HSE06 on r²SCAN+rVV10 geometries gives Si-doped polar orthorhombic (Pca2_1) Hf0.5Zr0.5O2 with Si on 6.25% of the cation sites and uncompensated vacancies on 3.12% of the O sites (stress-free, one quasi-random Hf15Zr15Si2O62 cell) (remark: not checked against measurements; the polar phase is strongly distorted) a calculated band gap (counting any defect levels) of 2.20 eV.
rev-vdW-DF2 gives the transition state for diffusion of H into the stepped Ru(10-15) surface (1.0 H atoms/nm², between its most stable site up to 2.15 Å deep and that 2.15 to 4.3 Å deep) a vibrational frequency of H in the fixed host (lower of two modes across the path) of 1471 cm⁻¹ and a vibrational frequency of H in the fixed host (higher of two modes across the path) of 1754 cm⁻¹.